First-principles data

diffusive transport of hafnium in the bulk of rhodium | RPBE (remark: the same calculation in r2SCAN missed its lab check) | migration barrier of the pair of substitutional Hf and a vacancy on Rh sites 1.71 eV